DFT results

With DFT-r2SCAN, we obtain for a free-standing 1.17 nm thick (10-10) film of Pd2Al3 (space group P-3m1) (10 atomic layers, both faces Al-terminated) (remark: this method missed its lab check on elements' work functions) an electron work function of 4.05 eV.

Calculations on N-adsorbed Al(100) (θ = 0.8 N/nm², initially adsorbate-free surface) (surface unit cell of 1.27 nm²) with RPBE//r²SCAN+rVV10 (remark: a rebuilt layer, which a real surface needn't reach; r2SCAN+rVV10 missed its lab check on level shifts) yield an E_vac − EF of 4.22 eV and a Δφ vs. the unmodified surface of -0.02 eV.

Calculations on O-adsorbed Ta(110) (θ = 4.3 O/nm², initially adsorbate-free surface) (surface unit cell of 0.92 nm²) with rev-vdW-DF2//r²SCAN+rVV10 (remark: r2SCAN+rVV10 missed its lab check on level shifts) yield an E_vac − EF of 4.51 eV and a Δφ vs. the unmodified surface of -0.43 eV.

With rev-vdW-DF2, we obtain for C2H4-covered Ir(100) (1.19 nm² surface supercell) (remark: a forced packing, past saturation) a work function Φ at 7.6 nm⁻² of 4.17 eV and an adsorbate Bader charge, averaged over the adlayer, at 7.6 adsorbates/nm² of -0.20 e.

With DFT-r2SCAN, we obtain for a freestanding 0.85-nm-diameter nanowire oriented along the [001] direction of ditantalum silicide (space group I4/mcm, tetragonal) (Ta12Si6 per period, 18 atoms in total) (remark: this method missed its lab check on elements' work functions; magnetic here, unlike the bulk, perhaps spuriously) an electron work function of 3.86 eV.

With r²SCAN on rescaled PBEsol geometries, we obtain for a freestanding 1.8 nm (111) film of nickel (space group Fm-3m, cubic) (number of atomic layers N = 9) (remark: this method missed its lab check on elements' work functions) an electron work function of 4.86 eV.

With DFT-r2SCAN, we obtain for a freestanding 1.09-nm-diameter nanowire oriented along the [100] direction of diplatinum silicide (space group I4/mmm, tetragonal) (Pt16Si8 per period, 24 atoms in total) (remark: this method missed its lab check on elements' work functions) an electron work function of 5.12 eV.

Calculations on S/ZrN(100) with 1.2 S atoms nm⁻² adsorbed on the originally clean surface (surface unit cell of 0.84 nm²) with r²SCAN+rVV10 yield an E_vac − EF of 3.69 eV and a Δφ vs. the unmodified surface of 1.40 eV.

Calculations on an adlayer of tmeda on Al-terminated Ni2Al3(10-11) (1.93 nm² cell, tmeda: tetramethylethylenediamine) with rev-vdW-DF2 yield a work function Φ at 0.5 nm⁻² of 2.91 eV, an adsorbate Bader charge, averaged over the adlayer, at 0.5 adsorbates/nm² of -0.30 e, a work function Φ at 1.0 nm⁻² of 2.27 eV, an adsorbate Bader charge, averaged over the adlayer, at 1.0 adsorbates/nm² of -0.35 e, a work function Φ at 1.6 nm⁻² of 1.84 eV and an adsorbate Bader charge, averaged over the adlayer, at 1.6 adsorbates/nm² of -0.38 e.

With r²SCAN+rVV10, we obtain for S-adsorbed W(110) (θ = 14.2 S/nm², initially adsorbate-free surface) (surface unit cell of 0.85 nm²) (remark: a rebuilt layer, which a real surface needn't reach; this method missed its lab check on level shifts) an E_vac − EF of 6.47 eV and a Δφ vs. the unmodified surface of 1.54 eV.

With RPBE//r²SCAN+rVV10, we obtain for F-adsorbed Au(100) (θ = 3.0 F/nm², initially adsorbate-free surface) (surface unit cell of 1.34 nm²) (remark: r2SCAN+rVV10 missed its lab check on level shifts) an E_vac − EF of 5.84 eV and a Δφ vs. the unmodified surface of 0.99 eV.

With PBEsol on rescaled r²SCAN geometries, we obtain for a freestanding 1.17 nm (10-10) film of ruthenium (space group P6_3/mmc, hexagonal) (10-layer slab, Ru-terminated on both sides with an as-cut outer interlayer spacing of 0.78 Å, ordered H adlayer on the top surface at 8.7 atoms/nm²) (remark: this method missed its lab check on elements' work functions) a WF (avg. of top and bottom faces) of 5.08 eV.

Calculations on initially bare Mo(211), after adsorbing 4.1 N per nm² (0.97 nm² cell) with rev-vdW-DF2//r²SCAN+rVV10 (remark: a rebuilt layer, which a real surface needn't reach; r2SCAN+rVV10 missed its lab check on level shifts; r2SCAN+rVV10's magnetism here may be an artefact) yield an E_vac − EF of 4.59 eV and a Δφ vs. the unmodified surface of 0.24 eV.

Calculations on a freestanding 1.13 nm (11-20) film of molybdenum phosphide (space group P-6m2, hexagonal) (7 layers of atoms, upper face decorated with ordered chlorine adatoms at an areal density of 5.6 nm⁻²) with RPBE on rescaled r²SCAN geometries (remark: this method missed its lab check on elements' work functions) yield a WF (avg. of top and bottom faces) of 4.63 eV.

With PBEsol on rescaled r²SCAN geometries, we obtain for a freestanding 0.66 nm (101) film of Al3Ru2 (space group I4/mmm, tetragonal) (11-atomic-layer slab with two Al-terminated surfaces, each cleaved 0.58 Å above the underlying Al layer) (remark: this method missed its lab check on elements' work functions) an electron work function of 3.94 eV.

Calculations on an adlayer of NiCp on Al-terminated NiAl(100) (1.49 nm² surface supercell) with rev-vdW-DF2 yield a work function Φ at 0.7 nm⁻² of 3.84 eV, an adsorbate Bader charge, averaged over the adlayer, at 0.7 adsorbates/nm² of -1.39 e, a work function Φ at 1.3 nm⁻² of 3.63 eV, an adsorbate Bader charge, averaged over the adlayer, at 1.3 adsorbates/nm² of -1.39 e, a work function Φ at 2.0 nm⁻² of 3.51 eV and an adsorbate Bader charge, averaged over the adlayer, at 2.0 adsorbates/nm² of -1.40 e.

Calculations on a freestanding 2.23 nm (100) film of tantalum carbide (space group Fm-3m, cubic) (number of atomic layers N = 10) with DFT-r2SCAN (remark: this method missed its lab check on elements' work functions) yield an electron work function of 3.63 eV.

With DFT-r2SCAN, we obtain for a freestanding 0.8-nm-diameter nanowire oriented along the [110] direction of hafnium nitride (space group Fm-3m, cubic) (Hf7N7 per period, 14 atoms in total) (remark: this method missed its lab check on elements' work functions; magnetic here, unlike the bulk, perhaps spuriously; counted from a Fermi level inside its gap) an electron work function of 3.52 eV.

Calculations on O-adsorbed Ag(111) (θ = 3.5 O/nm², initially adsorbate-free surface) (surface unit cell of 0.86 nm²) with RPBE//r²SCAN+rVV10 (remark: r2SCAN+rVV10 missed its lab check on level shifts) yield an E_vac − EF of 5.38 eV and a Δφ vs. the unmodified surface of 1.12 eV.

With RPBE on rescaled r²SCAN geometries, we obtain for a freestanding 1.23 nm (001) film of palladium monosilicide (space group Pnma, orthorhombic) (16-atomic-layer slab, Si-terminated on both sides, unrelaxed spacing of 0.73 Å to the subsurface Pd layer) (remark: this method missed its lab check on elements' work functions) an electron work function of 4.50 eV.

Calculations on a freestanding 2.95 nm (001) film of niobium arsenide (space group I4_1md, tetragonal) (asymmetric slab of 20 atomic layers, ordered O adlayer (8.3 atoms/nm²) on the Nb-terminated top surface) with DFT-r2SCAN (remark: this method missed its lab check on elements' work functions) yield a WF (avg. of top and bottom faces) of 5.25 eV.

Calculations on a freestanding 1.02-nm-diameter nanowire oriented along the [0001] direction of ditantalum nitride (space group P-3m1, trigonal) (Ta20N10 per period, 30 atoms in total) with PBEsol on rescaled r²SCAN geometries (remark: this method missed its lab check on elements' work functions) yield an electron work function of 3.93 eV.

Calculations on a NH2 overlayer on Al-terminated D023-ZrAl3(110) (1.47 nm² surface supercell) with rev-vdW-DF2 yield a work function Φ at 6.1 nm⁻² of 2.36 eV.

With rev-vdW-DF2, we obtain for an adlayer of chd on Al/Ru-terminated RuAl(110) (1.01 nm² cell, chd: 1,3-cyclohexadiene) a work function Φ at 3.9 nm⁻² of 3.46 eV and an adsorbate Bader charge, averaged over the adlayer, at 3.9 adsorbates/nm² of -0.56 e.

With DFT-PBEsol, we obtain for a free-standing 0.68 nm thick (111) film of Pt (space group Fm-3m) (3 atomic layers, with 7.5 O atoms/nm² adsorbed in an ordered layer on the top face) (remark: this method missed its lab check on elements' work functions) a WF (avg. of top and bottom faces) of 5.97 eV.

With DFT-r2SCAN, we obtain for a freestanding 0.63-nm-diameter nanowire oriented along the [0001] direction of IrAl3 (space group P6_3/mmc, hexagonal) (Al12Ir4 per period, 16 atoms in total) (remark: this method missed its lab check on elements' work functions; partly reconstructed from the ideal cut; counted from a Fermi level inside its gap) an electron work function of 4.46 eV.

Calculations on a free-standing 0.81 nm diameter [110] nanowire of Mo3Al (space group Pm-3n) (24 atoms per repeat, as Al6Mo18) with DFT-r2SCAN (remark: this method missed its lab check on elements' work functions; magnetic here, unlike the bulk, perhaps spuriously) yield an electron work function of 3.60 eV.

Calculations on I-adsorbed Rh(111) (θ = 12.1 I/nm², initially adsorbate-free surface) (surface unit cell of 0.75 nm²) with r²SCAN+rVV10 (remark: a rebuilt layer, which a real surface needn't reach; r2SCAN+rVV10's magnetism here may be an artefact; this method missed its lab check on level shifts) yield an E_vac − EF of 6.05 eV and a Δφ vs. the unmodified surface of 0.81 eV.

Calculations on a freestanding 0.63 nm (10-11) film of rhenium (space group P6_3/mmc, hexagonal) (6-atomic-layer slab, Re-terminated on both sides with an unrelaxed first interlayer spacing of 0.35 Å) with PBEsol on rescaled r²SCAN geometries (remark: this method missed its lab check on elements' work functions) yield an electron work function of 5.07 eV.

With r²SCAN+rVV10, we obtain for clean CoSi2(111) (Si-Co-Si trilayer at the surface) after uptake of 0.9 Cl/nm² (surface unit cell of 1.10 nm²) an E_vac − EF of 5.22 eV and a Δφ vs. the unmodified surface of -0.11 eV.

Calculations on a freestanding 1.14 nm (110) film of tungsten disilicide (space group I4/mmm, tetragonal) (5 layers of atoms, upper face decorated with ordered nitrogen adatoms at an areal density of 5.6 nm⁻²) with PBEsol on rescaled r²SCAN geometries (remark: this method missed its lab check on elements' work functions) yield a WF (avg. of top and bottom faces) of 4.91 eV.

With RPBE on rescaled r²SCAN geometries, we obtain for a freestanding 0.66 nm (112) film of niobium phosphide (space group I4_1md, tetragonal) (asymmetric slab of 6 atomic layers, ordered Cl adlayer (3.4 atoms/nm²) on the Nb-terminated top surface) (remark: this method missed its lab check on elements' work functions) a WF (avg. of top and bottom faces) of 4.48 eV.